| crystal | space group | case | functional | result |
|---|---|---|---|---|
| K2CaCdSb2 | P-4m2, #115 | -1.2% uniaxial strain along [100] | DD-r2SCANH | calculated lowest direct band-gap energy E_dir 1.646 eV |
| NaLiAg2HfS4 | P-42m, #111 | +2% biaxial strain in the (001) plane | DFT (r2SCAN) | E(ε) − E(0) 4.326 meV per atom; avg. in-plane stress (+ = tension) 1.355 GPa |